| Compound | Case | Functional | Remark | Vacancy-mediated migration barrier into an adjacent Ta vacancy [eV] |
|---|---|---|---|---|
| Bi_Ta in a-Cu50Ta50 | average over sites | RPBE on r2SCAN geometries | not checked against measurements; a learned potential made the glass; some hops end in hardly any well; only 2 sites gave a value; sites were chosen for an easy hop of the host's atom | 0.19 |